Task: estimate the r²SCAN+U result for Zn2Fe7O12 (space group I4_1/amd, No. 141).
Answer: formation energy from the elements -1.68 eV atom⁻¹

Task: estimate the DFT (r2SCAN) result for Hf4InN (space group P2/m, No. 10).
Answer: bulk modulus B 137 GPa

Task: estimate the r²SCAN+rVV10 result for La3RhC4 (space group Immm).
Answer: shear modulus 47 GPa and modulus of elasticity 126 GPa

Q: What does r²SCAN+rVV10, against HSE06's band edges give for N on O's site in GaOBr (space group Pca21)?
A: The dopant acceptor ionization energy EA − EV is 1.05 eV and the min(ET − EV, EC − ET) for the deepest defect level is 1.05 eV.

Task: estimate the DFT (r2SCAN) result for a CaCdHfS4(110) slab (space group P4_122, No. 91).
Answer: surface energy per unit area 0.51 J/m²

Q: What does DFT (r2SCAN) give for Pd3Pb3Bi4 (space group Cmcm, No. 63)?
A: The D_calc is 11.07 g/cm^3, the energy above the convex hull of competing phases is 34 meV/atom, the cohesive energy Ec is 3.15 eV atom⁻¹ and the total DOS at the Fermi energy is 0.50 per eV per atom.

Task: estimate the DFT (r2SCAN) result for BaLaInSiO6 (space group F-43m).
Answer: formation energy from the elements -2.86 eV atom⁻¹

Task: estimate the DFT (r2SCAN) result for a H interstitial defect (H_{i}) in Zr3Ru3SiP2 (space group P-62m, No. 189).
Answer: binding energy Eb of one inserted H atom -0.49 eV, ΔV on adding one H atom 2.1 Å^3 and total magnetic moment of the cell with one extra H atom relative to the pristine cell 0.00 μB